formula & space group & functional & result & experiment \\
\hline
Dy₂CoGa₈ & P4/mmm & r2SCAN meta-GGA & bulk modulus K 87 GPa & - \\
Hf2Ni2Cu3 & C2/m & r2SCAN meta-GGA & electronic DOS at the Fermi energy 0.60 per eV per atom & - \\
Ni5Ir & P-62m & r2SCAN meta-GGA & plasma frequency ω_p 4.66 eV; rms band velocity at the Fermi level 2.84 ×10⁵ m/s; ρλ 9.12 ×10⁻¹⁶ Ω m²; minimum plasma frequency 4.29 eV; ω_p,max 4.83 eV; ρλ along the most favorable axis 8.10 ×10⁻¹⁶ Ω m² & - \\
Hf₃Cu₂Zn₇ & R3̄m & r2SCAN meta-GGA & (ρλ)_max (worst transport axis) 15.6 ×10⁻¹⁶ Ω m²; transport spin polarization -6 % & - \\
MnCu₄Au₅ & P4/mmm & r2SCAN meta-GGA & R at λ = 450 nm 54 %; R at λ = 550 nm 64 %; R at λ = 633 nm 73 %; R at λ = 650 nm 75 % & - \\
RbNaInBr₃ & P2₁/m & r2SCAN+rVV10 & density-of-states mass of conduction electrons 1.3 mₑ; conduction band effective density of states N_c at 300 K 3.6e+19 cm⁻³; energy of the next conduction band above the lowest one 0.22 eV; hole effective mass 13 mₑ; hole DOS mass m_dh 11 mₑ; N_v at 300 K 9.4e+20 cm⁻³ & - \\
Hg₂GeS & R3m & HSE06 hybrid DFT & calculated E_g 0.49 eV & - \\
Ca3Pd2As4 & C2/m & r2SCAN meta-GGA & electronic DOS at the Fermi energy 0.37 per eV per atom & - \\
Sc₃Mo₄ & I4/mmm & r2SCAN meta-GGA & avg. Bader vol. (Sc) 13.5 Å^3; avg. Bader vol. (Mo) 22.5 Å^3 & - \\
CsAgZrSe₂S & P2₁/m & r2SCAN+rVV10 & E_form -1.31 eV/atom & - \\
C₁₃H₉FN₂O₄ & P2₁ & r2SCAN+SOC & r²SCAN energy gap with spin-orbit interaction 2.89 eV & - \\
C12H16FeN2O8 & C2/m & r2SCAN+rVV10 & single-crystal elastic constant C44 3.8 GPa; single-crystal elastic constant C55 20.4 GPa; single-crystal elastic constant C66 1.9 GPa; single-crystal elastic constant C15 1.8 GPa; single-crystal elastic constant C25 1.7 GPa; single-crystal elastic constant C35 8.3 GPa & - \\
Ba₂AlBiAs & P2₁/m & HSE06 hybrid DFT & calculated E_g 0.00 eV & - \\
C₈H₁₈Cl₄N₂O₄Pt & P2₁/c & r2SCAN+rVV10 & calculated minimum vertical band gap in the presence of SOC 2.33 eV & - \\
TmZn3 & Pnma & r2SCAN meta-GGA & (ρλ)_max (worst transport axis) 25.5 ×10⁻¹⁶ Ω m² & - \\
RaMg3Pb2 & C2/m & r2SCAN meta-GGA & EFG tensor eigenvalue V_zz for Ra -6.50 ×10²¹ V/m²; EFG asymmetry parameter η at the Ra site 0.96 & - \\
AgZnPS₄ & Pna2₁ & r2SCAN meta-GGA & number of electrons in occupied 4d states per Ag atom 9.9; band center ε_4d − E_VBM of occupied Ag states -2.76 eV; number of electrons in occupied 3d states per Zn atom 10; band center ε_3d − E_VBM of occupied Zn states -6.54 eV; number of electrons in occupied 3p states per P atom 2.8; number of electrons in occupied 3p states per S atom 4.7 & - \\
La₂OSe₂ & P2₁/c & r2SCAN meta-GGA & E_form -2.88 eV/atom & - \\
PrIrGe₂ & Immm & r2SCAN meta-GGA & R at λ = 450 nm 44 %; R at λ = 550 nm 42 %; R at λ = 633 nm 44 %; R at λ = 650 nm 45 % & - \\
AgSb₂F₁₁ & I4/mcm & r2SCAN meta-GGA & band gap pressure coefficient -172 meV/GPa; calculated volumetric deformation potential of the energy gap 5.03 eV; calculated hydrostatic deformation potential of the lowest direct gap (dE/d ln V) 4.64 eV; bulk modulus 29.2 GPa & - \\
LaMgGe₂ & I4₁/amd & r2SCAN meta-GGA & R at λ = 450 nm 49 %; R at λ = 550 nm 52 %; R at λ = 633 nm 52 %; R at λ = 650 nm 52 % & - \\
huntite-type NdFe₃(BO₃)₄ & - & r2SCAN+U & number of electrons in occupied 2p states per O atom 5.0; band center ε_2p − E_VBM of occupied O states -3.17 eV & - \\
YCu₂In & Pmma & r2SCAN meta-GGA & N_4d(E_F) of Y in states/(eV·Y atom) 1.03; N_3d(E_F) of Cu in states/(eV·Cu atom) 0.16; N_5s(E_F) of In in states/(eV·In atom) 0.041; N_5p(E_F) of In in states/(eV·In atom) 0.46 & - \\
MgAl2O4 & R3m & r2SCAN meta-GGA & bulk modulus K 200 GPa & MgAl2O4 (spinel, Fd-3m): bulk modulus 194 GPa (K' fixed at 4, high-pressure X-ray diffraction) \\
cubic perovskite PbGeO₃ & - & r2SCAN shifted to the HSE06 gap & n_∞ 2.34; ion-clamped dielectric constant 5.48; refractive index at 589 nm 2.42; direct optical absorption onset E_onset at 1 μm⁻¹ 3.13 eV; calculated absorption onset relative to the band gap 2.27 eV; direct optical absorption onset E_onset at 10 μm⁻¹ 4.83 eV & PbGeO3 (phase not stated): refractive index 2.042 (mean index) \\
Cs₂RbAu₃ & P4/mmm & r2SCAN meta-GGA & in-plane electron effective mass m*_ab 0.23 mₑ; conduction-band effective mass along c 0.41 mₑ & - \\
Cu2Br3F & C2/m & r2SCAN+U+rVV10 & magnetization M 0.00 Bohr magnetons per atom & - \\
ordered Na₀.₅Li₀.₅H & R3̄m & r2SCAN meta-GGA & energy above the hull (EAH) 44 meV/atom; E_coh 2.17 eV/atom; density 1.21 g/cm³ & - \\
TaVSi & P6̄2m & r2SCAN meta-GGA & V spin moment magnitude (with SOC) 1.16 Bohr magnetons; total spin magnetization with SOC 1.24 μB per formula unit & - \\
CdCo2F6 & P-31m & HSE06 hybrid DFT & calculated E_g 3.99 eV & - \\
ScZn11Ga & C2/m & r2SCAN meta-GGA & imaginary part of the dielectric constant due to interband transitions at 0.5 eV 60; imaginary part of the dielectric constant due to interband transitions at 0.75 eV 42; imaginary part of the dielectric constant due to interband transitions at 1 eV 43; imaginary part of the dielectric constant due to interband transitions at 1.25 eV 40; imaginary part of the dielectric constant due to interband transitions at 1.5 eV 42; imaginary part of the dielectric constant due to interband transitions at 2 eV 46 & - \\
MgNiRuSn & F4̄3m & r2SCAN meta-GGA & bulk modulus K 153 GPa & - \\